{"compound": "Mg2Ge3O8", "space_group": "P63mc, #186", "method": "HSE06", "calculated energy gap [eV]": 4.9}
{"compound": "Zr9Ta9C14", "space_group": "C2/m, #12", "system": "no spin", "method": "r²SCAN", "ρ [g cm⁻³]": 10.12, "cohesive energy (E_coh) [eV/atom]": 8.03, "density of states at the Fermi energy [per eV per atom]": 0.241}